DFT results

Within r2SCAN meta-GGA, monoclinic ordered In0.5Al0.5N (C2/m) is found to have a volume of 10.6 Å³/atom.